Simulation summary

Compound; Space group; Case; Theory; Result
sapphire (aluminum oxide); -; C–Ca defect pair (CO–CaAl), Q = -1, S = 1, ~C1; r2SCAN on HSE06 geometries; "spin population summed over all Al atoms 0.12 electrons; spin population summed over all C atoms 1.50 electrons; spin population summed over all Ca atoms 0.06 electrons; spin population summed over all O atoms 0.33 electrons"
wurtzite aluminum nitride; P6₃mc; Zr–vacancy defect pair (ZrAl–VAl), net charge 0, S = 1 spin state, roughly Cs-symmetric; HSE06; "spin population summed over all Al atoms 0.02 electrons; spin population summed over all N atoms 1.98 electrons; spin population summed over all Zr atoms 0.00 electrons"